DFT results

When the (110) Cu₂MgSiSe₄ surface [I4̄, no. 82] is calculated with r2SCAN+rVV10, the surface formation energy is 0.7 J m-2. When the (111) CsCl-type ScPd surface is calculated with GGA-PBEsol, the surface formation energy is 1.5 J m-2. When the (0001) 1T-TiTe₂ surface is calculated with vdW-DF3-opt2, the surface formation energy is 0.2 J m-2. We ran r²SCAN on the (101) K₃Au₅Pb surface [Imma, no. 74] and found that its surface formation energy is 0.4 J m-2. When the (202̄1) Sc₃SnN₂ surface [P6₃/mmc, no. 194] is calculated with r2SCAN+rVV10, the surface formation energy is 1.7 J m-2. When the (010) surface plane of forsterite (Mg₂SiO₄) is calculated with r²SCAN, the surface formation energy is 1.2 J m-2. When the (100) NiGeSb surface [P2₁/c, no. 14] (non-spin-polarized) is calculated with r2SCAN+rVV10, the surface formation energy is 1.0 J m-2. When the (011̄2) Rb₃NaRu₂O₈ surface [P3̄m1, no. 164] is calculated with r²SCAN, the surface formation energy is 0.3 J m-2. We ran r²SCAN on the (110) Al₃₂Sb₁₆AsP₁₅ surface [I4̄, no. 82] and found that its surface formation energy is 0.8 J m-2. We ran r²SCAN on the (001) Sr₃Au₈Sn₃ surface [Pnnm, no. 58] and found that its surface formation energy is 0.8 J m-2. When the (001) surface of KBi(CO3)2 [C2/c] is calculated with r²SCAN, the surface formation energy is 0.3 J m-2. When the (001) surface of KBaVS4 [Pnma] is calculated with r2SCAN+rVV10, the surface formation energy is 0.4 J m-2. We ran r2SCAN+rVV10 on the (110) CaSnN₂ surface [Pna2₁, no. 33] (remark: may be polar) and found that its surface formation energy is 1.6 J m-2. When the (1̄11) CaRuO₄ surface [P1̄, no. 2] is calculated with r²SCAN, the surface formation energy is 0.6 J m-2. We ran r2SCAN+rVV10 on the (112) Hg₂CdSe₂S surface [Cm, no. 8] and found that its surface formation energy is 0.4 J m-2. When the (001) surface of TiV2Mo [Immm] is calculated with r2SCAN+rVV10, the surface formation energy is 2.7 J m-2. When the (101̄0) surface plane of niccolite (NiAs) (non-spin-polarized) is calculated with r2SCAN+rVV10, the surface formation energy is 1.2 J m-2. We ran r²SCAN on the (210) Ho₂Tl₃ surface [P4/m, no. 83] and found that its surface formation energy is 0.8 J m-2. When the (0001) Ti₉C₂N₄ surface [P3̄c1, no. 165] is calculated with GGA-PBEsol, the surface formation energy is 2.9 J m-2. We ran r²SCAN on the (011) Y₂Pd₄Zn₃ surface [Cmce, no. 64] and found that its surface formation energy is 1.4 J m-2. We ran r²SCAN on the (311) Pd₃S₄ surface [Fd3̄m, no. 227] and found that its surface formation energy is 0.8 J m-2. We ran r²SCAN on the (10-11) surface of PrNi5Sn [P63/mmc] and found that its surface formation energy is 1.6 J m-2. We ran r2SCAN+rVV10 on the (110) Cd₂ZnTe₂Se surface [Cmc2₁, no. 36] and found that its surface formation energy is 0.4 J m-2. When the (310) thiospinel MnSc₂S₄ surface is calculated with r²SCAN, the surface formation energy is 0.8 J m-2.